{"compound": "Ta2Pd3Pt2", "space_group": "C2/m", "method": "DFT-r2SCAN", "tantalum 5d occupation number per atom": 3.8, "centroid of the occupied Ta 5d PDOS (EF = 0) [eV]": -3.50, "palladium 4d occupation number per atom": 9.2, "centroid of the occupied Pd 4d PDOS (EF = 0) [eV]": -3.78, "platinum 5d occupation number per atom": 8.9, "centroid of the occupied Pt 5d PDOS (EF = 0) [eV]": -4.13}
{"compound": "cubic Zn4B6O12S", "space_group": "I-43m", "method": "DFT-r2SCAN", "sulfur 3p occupation number per atom": 5.2, "S 3p-band center vs. VBM (occupied states) [eV]": -1.81}
{"compound": "tetragonal Zr4MoCu3", "space_group": "P4/mmm", "method": "DFT-r2SCAN", "zirconium 4d occupation number per atom": 3.2, "centroid of the occupied Zr 4d PDOS (EF = 0) [eV]": -1.90, "molybdenum 4d occupation number per atom": 5.5, "centroid of the occupied Mo 4d PDOS (EF = 0) [eV]": -1.57, "copper 3d occupation number per atom": 9.6, "centroid of the occupied Cu 3d PDOS (EF = 0) [eV]": -3.30}
{"compound": "cubic Sc4NiAl12", "space_group": "Im-3m", "method": "DFT-r2SCAN", "scandium 3d occupation number per atom": 2.1, "centroid of the occupied Sc 3d PDOS (EF = 0) [eV]": -2.16, "nickel 3d occupation number per atom": 9.0, "centroid of the occupied Ni 3d PDOS (EF = 0) [eV]": -3.00, "aluminum 3p occupation number per atom": 2.2, "centroid of the occupied Al 3p PDOS (EF = 0) [eV]": -3.73}
{"compound": "orthorhombic Mg4In3Sn", "space_group": "Pmma", "method": "DFT-r2SCAN", "tin 5p occupation number per atom": 3.3, "centroid of the occupied Sn 5p PDOS (EF = 0) [eV]": -3.12}
{"compound": "tetragonal Zr5Ga2Ge", "space_group": "I4/mcm", "method": "DFT-r2SCAN", "zirconium 4d occupation number per atom": 3.0, "centroid of the occupied Zr 4d PDOS (EF = 0) [eV]": -1.60, "gallium 4s occupation number per atom": 1.1, "centroid of the occupied Ga 4s PDOS (EF = 0) [eV]": -6.65, "gallium 4p occupation number per atom": 2.4, "centroid of the occupied Ga 4p PDOS (EF = 0) [eV]": -2.18}
{"compound": "orthorhombic Ti2Co2Sn", "space_group": "Cmmm", "method": "DFT-r2SCAN", "tin 5p occupation number per atom": 3.1, "centroid of the occupied Sn 5p PDOS (EF = 0) [eV]": -3.33}
{"compound": "cubic Au4SnSb", "space_group": "F-43m", "method": "DFT-r2SCAN", "gold 5d occupation number per atom": 9.7, "centroid of the occupied Au 5d PDOS (EF = 0) [eV]": -4.33, "tin 5s occupation number per atom": 1.9, "centroid of the occupied Sn 5s PDOS (EF = 0) [eV]": -6.38, "tin 5p occupation number per atom": 2.3, "centroid of the occupied Sn 5p PDOS (EF = 0) [eV]": -3.65}
{"compound": "C30H24F8N4O8", "space_group": "P-1", "method": "r²SCAN+rVV10", "nitrogen 2p occupation number per atom": 3.2, "N 2p-band center vs. VBM (occupied states) [eV]": -5.58, "fluorine 2p occupation number per atom": 5.2, "F 2p-band center vs. VBM (occupied states) [eV]": -6.40}
{"compound": "trigonal CrSeBr", "space_group": "P3m1", "method": "r²SCAN+rVV10", "chromium 3d occupation number per atom": 4.7, "Cr 3d-band center vs. VBM (occupied states) [eV]": -1.93, "selenium 4p occupation number per atom": 4.5, "Se 4p-band center vs. VBM (occupied states) [eV]": -2.19, "bromine 4p occupation number per atom": 5.4, "Br 4p-band center vs. VBM (occupied states) [eV]": -3.61}
{"compound": "triclinic C16H14F3NO3", "space_group": "P-1", "method": "r²SCAN+rVV10", "nitrogen 2p occupation number per atom": 3.2, "N 2p-band center vs. VBM (occupied states) [eV]": -4.41, "fluorine 2p occupation number per atom": 5.1, "F 2p-band center vs. VBM (occupied states) [eV]": -6.88}
{"compound": "orthorhombic CoCrSe2", "space_group": "Pmm2", "method": "r²SCAN+rVV10", "cobalt 3d occupation number per atom": 7.7, "centroid of the occupied Co 3d PDOS (EF = 0) [eV]": -2.46, "chromium 3d occupation number per atom": 5.0, "centroid of the occupied Cr 3d PDOS (EF = 0) [eV]": -2.42, "selenium 4p occupation number per atom": 4.5, "centroid of the occupied Se 4p PDOS (EF = 0) [eV]": -4.00}
{"compound": "triclinic C26H30N2NiO4P2S4", "space_group": "P-1", "method": "r²SCAN+rVV10", "nitrogen 2p occupation number per atom": 3.5, "N 2p-band center vs. VBM (occupied states) [eV]": -5.48, "hydrogen 1s occupation number per atom": 0.7, "H 1s-band center vs. VBM (occupied states) [eV]": -6.46, "nickel 3d occupation number per atom": 8.4, "Ni 3d-band center vs. VBM (occupied states) [eV]": -1.94}
{"compound": "triclinic C8H9ClN4O", "space_group": "P-1", "method": "r²SCAN+rVV10", "nitrogen 2p occupation number per atom": 3.8, "N 2p-band center vs. VBM (occupied states) [eV]": -5.50, "chlorine 3p occupation number per atom": 5.7, "Cl 3p-band center vs. VBM (occupied states) [eV]": -1.20}
{"compound": "orthorhombic ScVRh2Sb2", "space_group": "Pmn2_1", "method": "DFT-r2SCAN", "antimony 5s occupation number per atom": 1.5, "Sb 5s-band center vs. VBM (occupied states) [eV]": -10.13, "antimony 5p occupation number per atom": 3.6, "Sb 5p-band center vs. VBM (occupied states) [eV]": -3.50}
{"compound": "CmZnSbO", "space_group": "P4/nmm", "method": "DFT-r2SCAN", "Cm 6d electron count per atom (filled states)": 1.4, "centroid of the occupied Cm 6d PDOS (VBM set to zero) [eV]": -4.83, "Cm 5f electron count per atom (filled states)": 7.1, "centroid of the occupied Cm 5f PDOS (VBM set to zero) [eV]": -3.48, "zinc 3d occupation number per atom": 10, "Zn 3d-band center vs. VBM (occupied states) [eV]": -7.92}
{"compound": "monoclinic KMgInI4", "space_group": "P2_1/m", "method": "r²SCAN+rVV10", "potassium 3p occupation number per atom": 6.0, "K 3p-band center vs. VBM (occupied states) [eV]": -13.50, "indium 5s occupation number per atom": 2.0, "In 5s-band center vs. VBM (occupied states) [eV]": -2.59, "indium 5p occupation number per atom": 1.0, "iodine 5p occupation number per atom": 5.6}
{"compound": "orthorhombic C7H14INaO6", "space_group": "C222_1", "method": "r²SCAN+rVV10", "iodine 5p occupation number per atom": 5.6, "I 5p-band center vs. VBM (occupied states) [eV]": -0.37}
{"compound": "monoclinic C4H12AgCsN2O8S4", "space_group": "C2/c", "method": "r²SCAN+rVV10", "sulfur 3p occupation number per atom": 1.5, "S 3p-band center vs. VBM (occupied states) [eV]": -7.05}
{"compound": "orthorhombic La2GaSi", "space_group": "Amm2", "method": "DFT-r2SCAN", "gallium 4p occupation number per atom": 2.1, "centroid of the occupied Ga 4p PDOS (EF = 0) [eV]": -1.92, "silicon 3p occupation number per atom": 2.9, "centroid of the occupied Si 3p PDOS (EF = 0) [eV]": -2.14}
{"compound": "monoclinic Y2NiRhO6", "space_group": "P2_1/c", "method": "r²SCAN+U", "oxygen 2p occupation number per atom": 5.0, "centroid of the occupied O 2p PDOS (EF = 0) [eV]": -3.38}
{"compound": "hexagonal Zr2CuAl3", "space_group": "P6_3/mmc", "method": "DFT-r2SCAN", "zirconium 4d occupation number per atom": 3.2, "centroid of the occupied Zr 4d PDOS (EF = 0) [eV]": -1.67, "copper 3d occupation number per atom": 9.7, "centroid of the occupied Cu 3d PDOS (EF = 0) [eV]": -3.52, "aluminum 3p occupation number per atom": 2.4, "centroid of the occupied Al 3p PDOS (EF = 0) [eV]": -3.25}
{"compound": "rhombohedral Pd2Pt2Cu", "space_group": "R-3m", "method": "DFT-r2SCAN", "palladium 4d occupation number per atom": 9.3, "centroid of the occupied Pd 4d PDOS (EF = 0) [eV]": -2.52, "platinum 5d occupation number per atom": 9.0, "centroid of the occupied Pt 5d PDOS (EF = 0) [eV]": -3.13, "copper 3d occupation number per atom": 9.7, "centroid of the occupied Cu 3d PDOS (EF = 0) [eV]": -2.16}
{"compound": "orthorhombic TaFeSi2", "space_group": "Immm", "method": "DFT-r2SCAN", "tantalum 5d occupation number per atom": 4.3, "centroid of the occupied Ta 5d PDOS (EF = 0) [eV]": -3.31, "iron 3d occupation number per atom": 7.1, "centroid of the occupied Fe 3d PDOS (EF = 0) [eV]": -2.24, "silicon 3p occupation number per atom": 2.8, "centroid of the occupied Si 3p PDOS (EF = 0) [eV]": -4.79}
{"compound": "rhombohedral Mn2InPaO6", "space_group": "R3", "method": "r²SCAN+U", "protactinium 6d occupation number per atom": 1.6, "Pa 6d-band center vs. VBM (occupied states) [eV]": -4.21, "protactinium 5f occupation number per atom": 1.5, "Pa 5f-band center vs. VBM (occupied states) [eV]": -2.59, "oxygen 2p occupation number per atom": 4.9, "O 2p-band center vs. VBM (occupied states) [eV]": -3.07}
{"compound": "trigonal Na3OsO5", "space_group": "P3_121", "method": "DFT-r2SCAN", "osmium 5d occupation number per atom": 4.8, "Os 5d-band center vs. VBM (occupied states) [eV]": -6.72, "oxygen 2p occupation number per atom": 4.9, "O 2p-band center vs. VBM (occupied states) [eV]": -3.86}
{"compound": "tetragonal NaAgCoBr4", "space_group": "I-4", "method": "r²SCAN+U+rVV10", "silver 4d occupation number per atom": 9.9, "Ag 4d-band center vs. VBM (occupied states) [eV]": -1.93, "cobalt 3d occupation number per atom": 7.3, "Co 3d-band center vs. VBM (occupied states) [eV]": -3.81, "bromine 4p occupation number per atom": 5.6, "Br 4p-band center vs. VBM (occupied states) [eV]": -2.22}
{"compound": "rhombohedral Zr2Zn16Al", "space_group": "R3m", "method": "DFT-r2SCAN", "zirconium 4d occupation number per atom": 3.8, "centroid of the occupied Zr 4d PDOS (EF = 0) [eV]": -2.12, "zinc 3d occupation number per atom": 10, "centroid of the occupied Zn 3d PDOS (EF = 0) [eV]": -8.19, "aluminum 3p occupation number per atom": 3.5, "centroid of the occupied Al 3p PDOS (EF = 0) [eV]": -4.12}
{"compound": "monoclinic Sr4Bi2O", "space_group": "P2_1/m", "method": "r²SCAN+rVV10", "bismuth 6s occupation number per atom": 1.8, "Bi 6s-band center vs. VBM (occupied states) [eV]": -9.73, "bismuth 6p occupation number per atom": 4.9, "Bi 6p-band center vs. VBM (occupied states) [eV]": -1.15, "oxygen 2p occupation number per atom": 5.4, "O 2p-band center vs. VBM (occupied states) [eV]": -3.36}
{"compound": "monoclinic Ag2Zn3Al7", "space_group": "P2/m", "method": "DFT-r2SCAN", "silver 4d occupation number per atom": 9.8, "centroid of the occupied Ag 4d PDOS (EF = 0) [eV]": -5.82, "zinc 3d occupation number per atom": 9.9, "centroid of the occupied Zn 3d PDOS (EF = 0) [eV]": -7.96, "aluminum 3p occupation number per atom": 2.4, "centroid of the occupied Al 3p PDOS (EF = 0) [eV]": -4.13}
{"compound": "orthorhombic Sr5Pd6P6", "space_group": "Pmma", "method": "DFT-r2SCAN", "palladium 4d occupation number per atom": 9.4, "centroid of the occupied Pd 4d PDOS (EF = 0) [eV]": -3.20, "phosphorus 3p occupation number per atom": 4.1, "centroid of the occupied P 3p PDOS (EF = 0) [eV]": -3.21}
{"compound": "CsPuSnI6", "space_group": "P312", "method": "r²SCAN+U", "cesium 5p occupation number per atom": 6.0, "Cs 5p-band center vs. VBM (occupied states) [eV]": -7.90, "plutonium 6d occupation number per atom": 2.0, "plutonium 5f occupation number per atom": 5.3, "Pu 5f-band center vs. VBM (occupied states) [eV]": -1.03, "tin 5s occupation number per atom": 2.0}